Formula & System & Functional & Remark & Harmonic frequency ω [cm^-1] & Harmonic vibrational frequency with silicon-30 substituted for the defect's silicon-28 atom [cm^-1] & Harmonic frequency ω with an O atom 1.67 Å away from the defect's Si labeled as ¹⁸O instead of ¹⁶O [cm^-1] \\
\hline
monoclinic hafnium oxide & Si$_{Hf}$ center, charge -1, C1 symmetry, local vibrational mode: the highest of 2, mainly a stretch of O-Si & r²SCAN & its lab check passed, but had no case like this & 872 & 868 & 839 \\